DFT results

At the DFT (r2SCAN) level, BaMn2P2 (I4/mmm) (absolute temperature 600 K) shows a 50% thermal conductivity accumulation frequency of 61 cm⁻¹ and a 90% thermal conductivity accumulation frequency of 158 cm⁻¹. At the r2SCAN+U level, MnSn2NbO8 (Cmmm) shows an E_form of -2.24 eV atom⁻¹.